We ran DFT-PBE on the neutral In vacancy (next to 1 As and 3 P) in ordered InP0.5As0.5 (space group R3m) (simulation box of 28 atoms) and found that its mean radial shift ⟨Δr⟩ of the defect's first neighbours (negative if inward) is -0.120 Å and its largest atomic shift in the host crystal is 0.289 Å.